DFT results

* reaction ZrBr2(a) + H(a) → ZrBr(a) + HBr(a) on Al-terminated (110) D0₂₃-ZrAl3: rev-vdW-DF2 transition-state Zr–Br bond length for the bond being broken 4.26 Å, d_TS(Br-H), forming bond 1.48 Å, magnitude of the imaginary frequency at the transition state in the rigid-slab approximation 15 cm⁻¹, q_ads(TS), net Bader charge 0.38 e, change in forward activation energy on including zero-point energy -0.01 eV